Computed values

crystal; space group; functional; calculated Eg [eV]
ordered In0.75Ga0.125Al0.125P; No. 160; r²SCAN; 1.02